First-principles data

According to DFT-r2SCAN, Ag<sub>6</sub>PbSnGe<sub>6</sub>Si<sub>2</sub>P<sub>12</sub> (Cm) has a formation energy per atom of -0.1 eV per atom. At the r2SCAN, of the electrons alone, at long wavelengths level, LaWB4 (Pbam) shows an optical refractive index of 5.240 and a birefringence magnitude of 0.440.